First-principles data

orthorhombic GeO4Sn(100) slab (#65), 9.7 Å thin film by RPBE → IP 7.48 eV